LDA gives NbIrCo (space group P6_3/mmc) (ε_[11-20] = +2.4%, uniaxial) a volume of 13.5 Å³/atom.
PBEsol predicts that KLiHgSe2 (space group I-4m2) has a volume of 25.1 Å³/atom.